Computed values

crystal  space group  method  remark  highest zone-center phonon frequency [cm⁻¹]
Ta11Mn  Cmmm, no. 65  MACE-MPA-0 (machine-learned potential)  without LO-TO splitting  186